[r2SCAN+D3(BJ)] BaPb2I6 in R-3m, neutral vacant Ba site, 36 atoms per supercell, pure elements as reference (remark: doubtful: it includes the strain energy of another functional's geometry): formation energy = 8.07 eV
[MACE-MPA-0 (machine-learned potential)] Nb2RhAl3 in P6_3/mmc, neutral vacant Al site, 36 atoms per supercell, pure elements as reference: formation energy = 2.52 eV